Simulation summary

| crystal | system | theory | remark | highest temperature of the ALD window (scanned from 50 to 400 °C) [°C] |
|---|---|---|---|---|
| thermal ALD of Ru on Ru(0001) from Ru(Me-amd)2(CO)2, then O2, then NH3 | doses: 10 Pa for 2 s then 100 Pa for 10 s then 100 Pa for 10 s, with 5 s purges, Me-amd: N,N'-dimethylacetamidinate | a mean-field microkinetic model on r²SCAN+rVV10//rev-vdW-DF2 (worse than guessing on published processes) | this model missed its lab check; the model has no sink for the precursor's carbon, so any that stays limits growth; no sign that the precursor is stable | 400 |
| thermal ALD cycle Rh(CH2CHCH2)3 / purge / N2O / purge for Rh on Rh(111) | doses: 10 Pa for 2 s then 100 Pa for 10 s, with 5 s purges | a mean-field microkinetic model on r²SCAN+rVV10//rev-vdW-DF2 (worse than guessing on published processes) | this model missed its lab check; the model has no sink for the precursor's carbon, so any that stays limits growth; no sign that the precursor is stable; the slab's lower magnetic state isn't used | 400 |